KNaCmNbO5 [P4/nmm, tetragonal]
functional: r²SCAN
NN Nb–O separation: 1.84 Å
NN Na–O separation: 2.27 Å
shortest Cm–O bond length: 2.47 Å
NN K–O separation: 2.87 Å

intermetallic Zr6PdAl [I4/mmm, tetragonal]
functional: r²SCAN
NN Zr–Al separation: 2.97 Å
NN Zr–Pd separation: 2.97 Å
d_NN(Zr–Zr): 3.16 Å

Na2NpN3 (sodium neptunium nitride) [C2/m, monoclinic]
functional: r²SCAN
NN Np–N separation: 2.00 Å
NN Na–N separation: 2.42 Å

barium germanate [P-1, triclinic]
functional: r²SCAN
NN Ge–O separation: 1.71 Å
NN Ba–O separation: 2.54 Å

Cs3Tm3PaS8 (cesium thulium protactinium sulfide) [R-3m, rhombohedral]
functional: r2SCAN+rVV10
NN Tm–S separation: 2.71 Å
NN Pa–S separation: 2.74 Å
NN Cs–S separation: 3.48 Å

C26H28CoN2O10 [P-1, triclinic]
functional: r2SCAN+rVV10
NN H–O separation: 0.98 Å
NN H–C separation: 1.08 Å
NN C–O separation: 1.26 Å
NN N–C separation: 1.34 Å
d_NN(C–C): 1.38 Å
NN N–Co separation: 2.09 Å

AtO6Sr2Tl [R3, rhombohedral]
functional: r²SCAN
NN At–O separation: 2.14 Å
NN Tl–O separation: 2.24 Å
NN Sr–O separation: 2.49 Å

FeB2 [Pmmn]
functional: r²SCAN
d_NN(B–B): 1.79 Å
NN Fe–B separation: 2.04 Å

C15H16O5 [P-1, triclinic]
functional: r2SCAN+rVV10
NN C–H separation: 1.08 Å
NN C–O separation: 1.20 Å
d_NN(C–C): 1.38 Å

Cl6LiNaTe [P-31c, trigonal]
functional: r2SCAN+rVV10
NN Li–Cl separation: 2.54 Å
NN Te–Cl separation: 2.55 Å
NN Na–Cl separation: 2.79 Å

intermetallic BaPdPtAl2 [P4/nmm, tetragonal]
functional: r²SCAN
NN Pd–Al separation: 2.55 Å
NN Pt–Al separation: 2.60 Å
NN Ba–Pd separation: 3.39 Å

Zn6Sb (zinc antimonide) [P4/mmm, tetragonal]
functional: r²SCAN
d_NN(Zn–Zn): 2.69 Å
NN Zn–Sb separation: 2.83 Å